DFT results

With r²SCAN+rVV10, we obtain for a pseudomorphic Nb overlayer on Ag(110) (2 ML) a work function of 3.78 eV, a shortest distance from the first layer to substrate Ag of 2.95 Å, a Bader charge per atom of the first layer of 0.43 e, a magnitude of the top layer's Hirshfeld spin moment per atom of 0.40 μB and a top layer's d-band centre relative to the Fermi level of 0.67 eV.
With r²SCAN+rVV10, we obtain for the reaction MoO2Br2 → MoO2Br* + Br* on bare Pt(111) surface (in-plane cell area 1.07 nm²) (remark: its electronic state is in doubt) a Mo-Br distance at the transition state (a bond that the reaction breaks) of 2.49 Å and a lower bound on the transition state's imaginary frequency of 26 cm-1.
Calculations on Pb-doped polar orthorhombic HfO2 (Pca2₁) with Pb on 9.38% of cation sites and charge-compensating vacancies on 4.69% of O sites (zero pressure, single Hf29Pb3O61 SQS realization, uniform (no nucleation or domain walls) switching via Pbcm with through-plane O displacement past the cations) with DFT-r2SCAN (remark: the same calculation in r2SCAN+rVV10 missed its lab check; real films switch at far lower fields) yield an intrinsic coercive field from the path's steepest slope (forward) of 17.1 MV/cm and an intrinsic coercive field from the path's steepest slope (backward) of 18.3 MV/cm.
Calculations on Hf0.5Zr0.5O2:Y,Ga (P21/c monoclinic), Y on 6.25% and Ga on 6.25% of cation sites, compensating vacancies on 3.12% of O sites (zero pressure, one Hf14Zr14Y2Ga2O62 SQS) with HSE06 on r²SCAN+rVV10 geometries (remark: not checked against measurements) yield an energy relative to the polar Pca21 phase of -47.8 meV per formula unit.
Calculations on a layer of adsorbed C2H4 on the Si-terminated IrSi(011) slab (axes labelled so that b < a < c) (slab cell with a surface area of 1.57 nm²) with optB88-vdW//rev-vdW-DF2 (remark: not checked against measurements; a forced packing, past saturation) yield a mean adsorption energy per adsorbate (negative if bound) (6.4 per nm²) of -0.76 eV and a mean adsorption energy per adsorbate (negative if bound) (7.6 per nm²) of -0.11 eV.
With optB88-vdW//rev-vdW-DF2, we obtain for the reaction CNH2* → NH2* + C* on Mo(111) (remark: the same calculation in rev-vdW-DF2 missed its lab check) an activation barrier from the adsorbed reactant of 0.86 eV.
Calculations on an O atom (neighbours Zn at 1.87 Å (which has 4 O), Zn at 1.92 Å (4 O), In at 2.12 Å (5 O); 3.22 Å from the defect) at an O vacancy (charge +2; the missing O was bonded to 1 In, 1 Ga and 2 Zn; nearest metals Zn at 2.4 Å, Zn at 2.4 Å, Ga at 2.6 Å, Zn at 3.3 Å and Ga at 3.4 Å) in amorphous In-Ga-Zn oxide (In:Ga:Zn = 1:1:2) with DFT-r2SCAN (remark: such values missed their lab check; a learned potential made the glass; includes a lasting rearrangement of the glass) yield a quadrupole coupling C_Q of ¹⁷O of -2.43 MHz and a field-gradient asymmetry η of 0.73.
With PBEsol ΔSCF on r²SCAN+rVV10 geometries, we obtain for a B atom (bonded to 3 H, and to 3 Ir of the surface) of intact adsorbed BH3 on bare Ir(111) (coverage 0.98 per nm²) (remark: not checked against measurements; at best metastable, as a reacted form is lower) a core-level B 1s binding-energy shift (relative to B bonded to 3 H in gaseous BH3, after adding the adsorbate-free surface's work function) of -3.21 eV.